- Hf3Ir2PdZnIn2 (No. 38): OFR2 (remark: doubtful: it includes the strain energy of another functional's geometry) formation energy per atom -0.69 eV/atom
- ullmannite-type IrBiSe, +1.6% uniaxial strain along [111]: r²SCAN average volume per atom 21.5 Å³ per atom
- Pt5Cu2Al7 (Cmmm), on the lattice of Ni5Cu2Al7: PBEsol electronic density of states near the Fermi level (within about 0.4 eV) 0.240 states/eV per atom
- MoRu5 (No. 65), at 6 GPa: PBEsol electronic density of states near the Fermi level (within about 0.2 eV) 1.059 states/eV per atom